Calculated properties

compound, case, functional, remark, elastic stiffness C11 [GPa], elastic stiffness C22 [GPa], elastic stiffness C33 [GPa], elastic stiffness C23 [GPa], elastic stiffness C13 [GPa], elastic stiffness C12 [GPa]
"thulium-doped ZrO2 in the polar Pca2_1 phase, Tm on 6.25% of cation sites with compensating V_O on 1.56% of O sites", "σ = 0, Zr30Tm2O63 SQS (one configuration), monodomain, direction 1 = longest axis, direction 3 = +P defined from the fluorite structure", r²SCAN, not checked against measurements, 340, 375, 375, 126, 105, 136
polar orthorhombic (Pca21) Hf0.5Zr0.5O2 with La on 6.25% of the cation sites and Ta on 6.25% of the cation sites, "(001) film at +2% biaxial strain, one quasi-random Hf14Zr14La2Ta2O64 cell, single domain, axis 1 the long one and 3 along the polarization as counted from fluorite", GGA-PBEsol, not checked against measurements, 191, 335, 323, 104, 57, 57